Calculated properties

Q: What does RPBE//r2SCAN+rVV10 give for the reaction O-Ru(C5H5)* + O3 → O-Ru(C5H5O3)* (oxidant's insertion; following O-H* + RuCp2 → O-Ru(C5H5)* + CpH; the grafted Ru is bonded to one O and one OH of the surface) on α-cristobalite SiO2(101) with 4.9 single silanols per nm² (1.63 nm² cell) (remark: not checked against measurements; a barrierless path may exist; a spin crossing wasn't calculated; its electronic state is in doubt; one determinant describes ozone poorly)?
A: The transition-state energy relative to the separated reactants is 0.42 eV and the reverse barrier (largest rise from a minimum to a saddle) is 0.66 eV.

Q: What does r2SCAN meta-GGA give for one Br atom captured by the Ni monovacancy in nickel monosilicide (space group Pnma) (Br with 5 Ni and 3 Si neighbors, one Si leaving its site to form the antisite Si_Ni)?
A: The partial charge on bromine from Bader analysis is -0.41 e and the QTAIM atomic basin volume of Br is 17.4 Å³.